DFT results

Calculations on CaZnGa3 intermetallic in I4mm, No. 107 with GGA-PBEsol (remark: without LO-TO splitting) yield a highest Γ-point phonon frequency of 245 cm-1.